CHCC adsorbed on Ru(0001) / RPBE//rev-vdW-DF2 (remark: the same calculation in rev-vdW-DF2 missed its lab check) / reaction energy of formation from gaseous CH4 and gaseous H2 4.64 eV
atomic Mo adsorbed on Mo(321) / RPBE//rev-vdW-DF2 (remark: the same calculation in rev-vdW-DF2 missed its lab check) / formation energy against Mo(s) 0.50 eV
V_OH defect (one H inside an O vacancy) in amorphous InGaZnO4, mean over sites, Fermi level at the conduction band minimum, against ½O2 and ½H2 / hybrid DFT (HSE06) (remark: a learned potential made the glass; not checked against measurements) / ΔE_f (charge +1) 3.10 eV